Calculated properties

compound; space group; theory; lowest optical-branch frequency at the BZ center (negative for an imaginary mode) [cm^-1]
MgAl2Se4; Cccm; PBEsol; -69.14